Calculations on TaAg3 [P4/mmm, no. 123] with r2SCAN (remark: doubtful: two programs disagree under PBEsol) yield a real part of the complex refractive index at 589 nm of 2.897 and an imaginary refractive index (193 nm) of 1.874.

With HSE06, we obtain for Ca4GeTe3S2 [P1] (remark: doubtful: two programs disagree under PBEsol) a real part of the complex refractive index at 589 nm of 2.757.

With HSE06, we obtain for InGa4Sb5 [Imm2, no. 44] (remark: doubtful) a real part of the complex refractive index at 589 nm of 4.699 and an imaginary refractive index (589 nm) of 1.334.

With EV93, we obtain for ZnPbSe2 [P4/mmm, no. 123] (remark: doubtful) a real part of the complex refractive index at 589 nm of 4.444.

Calculations on TiMnFeAl [F-43m] with r2SCAN (remark: doubtful: two programs disagree under PBEsol) yield a real part of the complex refractive index at 589 nm of 2.646, an imaginary refractive index (589 nm) of 2.637 and an imaginary refractive index (193 nm) of 1.994.

Calculations on the neutral point defect Ga_{i} in Hf2In4Ga [P4/mbm, no. 127] (28 atoms per supercell) with revTPSS (remark: doubtful) yield a real part of the complex refractive index at 589 nm of 3.836.

With TASK, we obtain for Sb substituting for P (site 3 of 3) in Ca2AgCu3P4 [P-4m2] (25% Sb) (remark: doubtful) a real part of the complex refractive index at 589 nm of 1.765.

With PBEsol, we obtain for Ca4GeTe5 [I4, no. 79] (remark: doubtful: two programs disagree under PBEsol) a real part of the complex refractive index at 589 nm of 3.236.